{"formula": "HfSiO₄", "sg": "#141", "case": "vanadium-for-Hf substitution", "xc": "DFT-HSE06", "remark": "this method missed its lab check", "most positive stable charge state [e]": 1, "lower limit of the stable charge states [e]": -2}
{"formula": "tetragonal PbTiO₃", "sg": "#99", "case": "Li_Pb defect", "xc": "r²SCAN with HSE06 band edges", "remark": "this method missed its lab check", "most positive stable charge state [e]": 0.00, "lower limit of the stable charge states [e]": -1}